Calculated properties

Na₂Mg₃Te₄ (space group P-43m) by AM05 -> lowest optical-branch frequency at the BZ center (negative for an imaginary mode) 52.67 cm-1
AgAl₇ (space group R-3m) by EAM (force field) -> lowest optical-branch frequency at the BZ center (negative for an imaginary mode) 40.44 cm-1